RPA@r2SCAN predicts that CaZnO2 in No. 59 has a heat of formation of -2.40 eV atom⁻¹.
DFT (LDA) gives C6H6In2F2Se4 in P-1 (at 1 GPa) a calculated direct gap Eg,dir of 2.705 eV.
EAM (force field) gives TaWNiAl in No. 216 a lowest optical phonon frequency at Γ (imaginary shown as negative) of 140.7 1/cm.
PET-OMat-S (machine-learned potential) predicts that AgCuAuI2Br2 in No. 39 has a heat of formation of -0.29 eV atom⁻¹.
OFR2 predicts that GdRhGa in No. 189 has a magnetic moment per atom of 2.36 μ_B/atom.
MS2 predicts that K2NiF4-type Sr2RuO4 has an average DOS within approximately ±0.2 eV of the Fermi level of 0.507 states/eV per atom.
r2SCAN+rVV10 gives Cu2CrSe4 in No. 121 a calculated Eg of 0.19 eV.
DFT-r2SCAN gives Mg3Y2Co2 in C2/m (+3% biaxial strain in the (010) plane) a longest center-to-vertex distance in the Y coordination polyhedron of 3.818 Å and an out-of-plane strain normal to (010) of -3.435 %.
MACE-MPA-0 (machine-learned potential) gives HfZrTaS6 in No. 156 (remark: doubtful: it includes the strain energy of another functional's geometry) a heat of formation of -1.34 eV atom⁻¹.
DFT-PBEsol predicts that Cs2Te3 in No. 36 (remark: doubtful) has a harmonic mean of the directional hole effective masses of 0.556 m_e.
DFT-PBEsol gives HfV4C5 in No. 166 an atomic volume of 9.4 Å3/atom.
DFT-r2SCAN gives MgHgGe2P4 in No. 82 (+2.4% uniaxial deformation along [001]) a harmonic mean of the directional hole effective masses of 0.228 m_e, a median photon energy of the optical transitions of 3.916 eV, an energy difference ΔE with respect to the unstrained lattice of 2.334 meV per atom and a uniaxial stress (+ tensile, − compressive) of 1.487 GPa.
WC predicts that Pt3O4 in No. 223 has an average DOS within approximately ±0.4 eV of the Fermi level of 0.687 states/eV per atom.
mBJ gives Al2SnGeO7 in No. 8 an effective mass of electrons of 0.46 m_e.
DFT-PBEsol predicts that CrTi2MoN4 in No. 160 has an average DOS within approximately ±0.2 eV of the Fermi level of 0.510 states/eV per atom, a spin polarisation near the Fermi level of 12.07 % and a maximum local spin moment of 2.240 Bohr magnetons.
HSE06+D3(BJ) predicts that Re3S4Se2 in No. 156 has a calculated Eg of 0.00 eV.